[r²SCAN+rVV10] AgSn2As3 in Cc, (001) surface: surface energy γ = 0.67 J/m^2
[DFT-r2SCAN] TeO3 in R-3c, (21-31) surface: surface energy γ = 1.32 J/m^2